Simulation summary

* Ni2CoFe [I4/mmm], (001) biaxial strain, ε = +2.4%: PBEsol total magnetic moment per atom 1.44 μB/atom